compound	method	W-F bond distance to the departing ligand in the reactant complex [Å]	total Wiberg-Mayer bond order to the dissociating ligand	relaxed force constant of the bond that breaks [N/m]	Bader charge of the leaving ligand in the reactant [e]	electronic dissociation energy with fragments kept at their geometries in the reactant [kJ mol⁻¹]
gas-phase reaction WF → W + F	PBE0-D3(BJ)	1.885	0.82	422	-0.69	501